Within DFT (r2SCAN), ReCo2 (Fd-3m) is found to have a bulk modulus K of 295 GPa.
Within DFT (r2SCAN), trigonal LiNdCu2P2 (P-3m1) is found to have a bulk modulus K of 97 GPa.
Within r2SCAN+rVV10, W2TeSe3 (P3m1) is found to have a bulk modulus K of 50 GPa.
Within r2SCAN+rVV10, tetragonal CaSnSe2 (P4/mmm) is found to have a bulk modulus K of 55 GPa.
tetragonal BeZnSi2P4 (I-4) was studied in r2SCAN+rVV10, where its bulk modulus K equals 99 GPa.
orthorhombic In2Te3 (Imm2) was studied in r2SCAN+rVV10, where its bulk modulus K equals 25 GPa.
Within DFT (r2SCAN), hexagonal ZrFe6Sn6 (P6/mmm) is found to have a bulk modulus K of 115 GPa.
cubic Ba2ZnWO6 (Fm-3m) was studied in DFT (r2SCAN), where its bulk modulus K equals 142 GPa.
monoclinic Mn3Ga2O8 (C2/m) was studied in DFT (r2SCAN), where its bulk modulus K equals 176 GPa.
Within DFT (r2SCAN), BaNb7O9 (P4/mmm) is found to have a bulk modulus K of 216 GPa.
Fe3O4 (Cmcm) was studied in r2SCAN+U, where its bulk modulus K equals 197 GPa. In the lab, Fe3O4 (magnetite, Fd-3m) shows a bulk modulus of 183 GPa (static compression).
Within DFT (r2SCAN), Al2TeSe2 (Cc) is found to have a bulk modulus K of 31 GPa.
Within r2SCAN+rVV10, CdI2-type GeS2 is found to have a bulk modulus K of 42 GPa. Experiment gives GeS2 (amorphous) a bulk modulus of 13.5 GPa.
tetragonal LaFeSi (P4/nmm) (ISPIN = 1) was studied in DFT (r2SCAN), where its bulk modulus K equals 56 GPa.
Within DFT (r2SCAN), monoclinic Mg2Cd2TeSe3 (C2) is found to have a bulk modulus K of 47 GPa.
Within DFT (r2SCAN), tetragonal Mn5ZnGa4 (P4/mmm) is found to have a bulk modulus K of 92 GPa.